Formula & Symmetry & System & Theory & Remark & Result \\
\hline
Sc$_{3}$Al$_{2}$N$_{5}$ & I-4m2, No. 119 & with the lattice vectors of Sc$_{3}$Ga$_{2}$N$_{5}$ & DFT (PBEsol) & - & mean electron effective mass 0.85 electron masses \\
V$_{3}$S$_{2}$Se$_{4}$ & P3m1, No. 156 & with the lattice vectors of Mo$_{3}$S$_{2}$Se$_{4}$ & HSE06+D3(BJ) & doubtful & spin polarisation near the Fermi level 93.81 % \\